According to rev-vdW-DF2, LaYSc2Sb2 (Imma) (remark: doubtful: it includes the strain energy of another functional's geometry) has an energy relative to the composition-weighted average of YScSb and LaScSb in their P4/nmm forms of 17.42 meV/atom.